First-principles data

Within PBE, an isolated sheet of Mo3 S5 Te1 (+2% in-plane biaxial strain) (remark: doubtful) is found to have a valence band maximum below the vacuum level of 5.17 eV. Within revPBE, an isolated sheet of Al2 S1 Se1 (remark: doubtful) is found to have a valence band maximum below the vacuum level of 5.97 eV. An isolated sheet of cadmium diiodide was studied in r2SCAN, where its valence band maximum below the vacuum level equals 6.61 eV. An isolated sheet of indium(II) sulfide (uniaxial strain εyy = +1.5%, y in-plane and ⊥ shortest lattice vector) was studied in r2SCAN, where its valence band maximum below the vacuum level equals 6.58 eV. Within PBEsol, an isolated sheet of B1 C1 In1 O1 (remark: doubtful) is found to have a valence band maximum below the vacuum level of 7.36 eV. An isolated sheet of In1 Sb1 Se1 Te2 (constrained to the BiSbSeTe2 lattice) was studied in HSE06 (remark: doubtful), where its valence band maximum below the vacuum level equals 5.91 eV. An isolated sheet of Hf1 S4 Ti1 (+1% in-plane biaxial strain) was studied in revTPSS, where its valence band maximum below the vacuum level equals 6.26 eV. Within PBEsol, an isolated sheet of Sb4 Se3 Te3 is found to have a valence band maximum below the vacuum level of 5.23 eV. A sheet of WMoS2Te2 (+2.4% biaxial strain in its plane) was studied in r2SCAN, where its valence band maximum below the vacuum level equals 5.31 eV. Within optB88-vdW, an isolated sheet of Ge1 Hf1 Si1 Te8 Zr1 is found to have a valence band maximum below the vacuum level of 4.29 eV. Within r2SCAN, an isolated sheet of Hf2 S3 Se1 is found to have a valence band maximum below the vacuum level of 6.35 eV. A sheet of Ga4N3Cl3 (-2% uniaxial strain along a shortest lattice vector) was studied in PBE+D3(BJ) (remark: doubtful), where its valence band maximum below the vacuum level equals 6.44 eV. Within revPBE+SOC, an isolated sheet of antimony monophosphide (+1.5% in-plane biaxial strain) (remark: doubtful) is found to have a valence band maximum below the vacuum level of 4.23 eV. Within PBE, an isolated sheet of Hf1 S1 Se5 Sn2 (uniaxially strained by +1% along a shortest lattice vector) (remark: doubtful) is found to have a valence band maximum below the vacuum level of 6.02 eV. Within PBE, a sheet of CuI is found to have a valence band maximum below the vacuum level of 4.78 eV. A sheet of BiSbSe3 was studied in PBEsol+D3 (remark: doubtful), where its valence band maximum below the vacuum level equals 5.76 eV.